As2Se3 [#11], (201)-oriented surface, terminated by half a layer of As16Se18 over 3 Se / r2SCAN+rVV10 / E_surf 0.3 J m-2
ScAs0.5V0.5O4 [#141], random-alloy phase / r2SCAN / heat of formation -2.8 eV per atom
BaTe2 [I4/mcm], O on Te's site, in the growth that favours it most / r2SCAN+rVV10 with HSE06 band edges / formation energy with the Fermi level at midgap 1.63 eV
Ti3VN4 [#65], (201)-oriented surface, terminated by Ti3VN4 over Ti3VN4 / r2SCAN / E_surf 1.5 J m-2
La3BO3N2 [#62], O-on-N antisite defect, 4c site (0.23, 0.25, 0.53) / DD-RSH-CAM / donor level (+/0) above Ev 2.67 eV / donor level (+/0) below Ec 0.01 eV
brownmillerite Sr2In2O5 [Ima2], (010) surface, ending in half a plane of O over O / r2SCAN / calculated band gap at the surface 1.46 eV
GeSeS [#14], F-on-Se substitution / DD-RSH-CAM / donor level (+/0) above Ev 1.59 eV / donor level (+/0) below Ec 1.60 eV / acceptor level (0/-) above Ev 1.81 eV / acceptor level (0/-) below Ec 1.39 eV
BaAu2SnS4 [C2221], F on S's site, site 8c at 0.22 0.32 0.01 / r2SCAN+rVV10 with HSE06 band edges (remark: further charges may be stable) / zero-phonon line for electron capture in charge state +1 0.89 eV / lattice reorganization energy λ (e⁻ capture, initial q = +1) 0.78 eV / mean phonon energy ħω for electron capture at q = +1 14 meV / Huang–Rhys factor (lower bound) for electron capture in the +1 charge state 56.5 / classical electron capture barrier ΔEb (initial charge +1) 0.00 eV
wurtzite BeO, O monovacancy next to a B-on-Be substitution / PBE0 (remark: B_Be–v_O(-5) can rearrange into a lower defect; B_Be–v_O(-5) is lower with its parts further apart; some electrons of B_Be–v_O(-5) may be the host's own; B_Be–v_O(-5) may not be converged; B_Be–v_O can rearrange into a lower defect) / binding energy for B_Be^3- + V_O^2- ⇌ (B_Be–V_O)^5- (> 0 is attractive) 0.56 eV
wolframite-type GaTaO4 [#13], O monovacancy, at (x, y, z) = (0.23, 0.11, 0.92), Wyckoff 4g / HSE06 / transition level (2+/0) above Ev 3.71 eV / transition level (2+/0) below Ec 1.48 eV / acceptor level (0/-) above Ev 4.71 eV / acceptor level (0/-) below Ec 0.48 eV / double acceptor level (-/2-) above Ev 5.03 eV / double acceptor level (-/2-) below Ec 0.15 eV
La4N2Se3 [C2/c], interstitial N / DD-RSH-CAM (remark: further charges may be stable) / transition level (-/3-) above Ev 2.51 eV / transition level (-/3-) below Ec 0.09 eV
high-temperature BaSiO3 / r2SCAN / average volume per atom 16 Å³/atom